Formula	Space group	Case	lab value	Theory	Remark	Result
Nb2CuZn3	P63/mmc	-	-	DFT (r2SCAN)	-	mean atomic volume 14.4 Å3/atom
Fe2PdAl2B2	Cmmm	(100) surface, 5.8 Å film	-	DFT (r2SCAN)	-	work function 4.41 eV
CdHg2Zn2Se5	Imm2	(100) surface, 8.3 Å film	-	DFT (r2SCAN)	-	electron affinity (EA) 4.41 eV
Ga2AlSb3	Cmc21	(100) surface plane, 19.4 Å film	-	hybrid DFT (HSE06)	-	electron affinity (EA) 3.63 eV
Zr2Ta2MoC5	Imm2	germanium at the carbon position (site 2 of 5), 1 in 15	-	HSE12	-	density of states within about 0.4 eV of the Fermi energy 0.186 states/eV per atom
GeSc2Te4	I-4m2	(100) surface, 8.7 Å film	-	hybrid DFT (HSE06)	-	surface energy σ 0.26 J/m²
YRhAu2	I-4m2	(100) surface plane, 8.3 Å film	-	PET-MAD-S 1.6 (machine-learned potential)	-	surface energy σ 1.36 J/m²
wurtzite gallium phosphide	P63mc	selenium at the gallium position, 6.25% Se	-	DFT (r2SCAN)	-	net μ_spin per cell 1 Bohr magnetons; largest single-site spin moment (m_max) 0.301 Bohr magnetons
Zn2SeTe	P3m1	-	-	Stillinger-Weber (force field)	-	mean atomic volume 25.6 Å3/atom
Y4ZnSe3	I4/mmm	-	-	vdW-DF	-	density of states within about 0.4 eV of the Fermi energy 0.490 states/eV per atom
FrSnTe3	P-1	(001) surface, 7.1 Å film	-	DFT (PBEsol)	-	E_vac − E_VBM 3.63 eV
Rb2SrSnTe4	I-42m	(001) surface plane, 11.9 Å film	-	DFT (r2SCAN)	-	surface energy σ 0.47 J/m²
monoclinic yttrium oxide	C2/m	(001) surface plane, 22.5 Å film	bulk Y2O3 (Ia-3): band gap 5.5 eV	HISS	-	calculated Eg (direct) 2.362 eV
NiTaO4	I41md	-	-	PET-OMat-S (machine-learned potential)	-	mean atomic volume 11.2 Å3/atom
Nb5W2	I4/mmm	(100) surface plane, 4.8 Å film	-	DFT (PBEsol)	-	work function 3.65 eV
indium bismuthide	P-6m2	(11-20) surface plane, 12.0 Å film	-	DFT (PBEsol)	-	density of states within about 0.2 eV of the Fermi energy 0.639 states/eV per atom
SbAs3Te3	Cm	-	-	r2SCAN+D3(BJ)	-	density of states within about 0.4 eV of the Fermi energy 0.151 states/eV per atom
NiCu	Pnma	-	-	PBEsol+DMFT	-	max. long-lived d moment (PM state) 0.256 Bohr magnetons; largest unscreened (instantaneous) d-shell local moment 1.003 Bohr magnetons; quasiparticle mass enhancement 1.960
AgZn4	C2/m	(001) surface plane, 16.5 Å film	-	PET-MAD-S 1.6 (machine-learned potential)	-	surface energy σ 0.96 J/m²
LaMn2SiN	Cmcm	(100) surface, 7.6 Å film	-	PET-OMat-S (machine-learned potential)	not the ground state	surface energy σ 1.52 J/m²
Fe2CoNi3	Cmmm	(010) surface plane, 15.7 Å film	-	r2SCAN+rVV10	-	density of states within about 0.2 eV of the Fermi energy 0.653 states/eV per atom; spin polarisation of the electronic states near the Fermi level -56.57 %; largest single-site spin moment (m_max) 3.260 Bohr magnetons
Ag7Sn	Fm-3m	neutral Sn-on-Ag antisite (next to 10 Ag and 2 Sn), 32-atom cell	-	BEEF-vdW	-	density of states within about 0.4 eV of the Fermi energy 0.294 states/eV per atom
LaZr2Ga2	I4/mmm	neutral lanthanum self-interstitial, 25-atom cell, from the pure elements	-	hybrid DFT (HSE06)	doubtful: it includes the strain energy of another functional's geometry	ΔEf 3.07 eV
Y6BiAs2S3	P-1	neutral sulfur vacancy defect (site 1 of 2), 36-atom cell	-	optB88-vdW	-	density of states within about 0.4 eV of the Fermi energy 0.356 states/eV per atom